First-principles data

DFT (r2SCAN) predicts that AlSnTaO6 (P42nm) has an incompressibility of 230 GPa.

DFT (r2SCAN) gives Ti2GaSi3 (Pmma) a calculated Eg of 0.0 eV.

hybrid DFT (HSE06) gives Cs2Sc2Te3S (P3m1) a calculated lowest direct bandgap of 1.90 eV and a bandgap calculated with spin–orbit coupling (SOC) of 0.92 eV.

r2SCAN+U+rVV10 predicts that Mn2(SeO3)3(SeO4) (P-3) has a magnetic moment per atom of 0.0 Bohr magnetons per atom.

RPBE predicts that the (0001) Y5Ge3 surface (P63/mcm) (remark: on (0001), next to Y) has an activation barrier Ea for dissociating gaseous CH4 on the surface, calculated with the RPBE functional of 0.94 eV, a dissociation barrier of adsorbed CH4 (RPBE) of 1.03 eV, a RPBE transition-state energy for CH4 dissociation of 0.94 eV and a DFT-RPBE energy of side-by-side CH4 dissociation products of -0.48 eV.

DFT (r2SCAN) gives NbMo5Si2 (P-4m2) a rigidity modulus of 138 GPa and a tensile modulus of 350 GPa.

r2SCAN+U predicts that the (010) MgNi2O3 surface (Immm) has a specific surface energy of 1.1 J/m².

DFT (r2SCAN) predicts that V2Tc (P-3m1) has an enthalpy of formation of -0.4 eV/atom.